According to DD-PBE0 on HSE06 geometries, a pair made of a Si vacancy and N on the C site (V(Si)–N(C)) in 4H-SiC (4H polytype, charge 0, spin 3/2, on the hexagonal site of C and the quasi-cubic site of Si, about Cs symmetry, nucleus: C with 4 Si at 1.87 to 1.90 Å, 2.9 Å from the atom with the most spin, mean of 2 alike) (remark: a state with opposed spins is lower; not HSE06's ground state) has an isotropic ¹³C hyperfine coupling a of 6.27 MHz, an axial ¹³C hyperfine coupling b (A∥ = a + 2b) of 1.94 MHz and a net spin on the atom (in its Voronoi cell) of 0.051 electrons.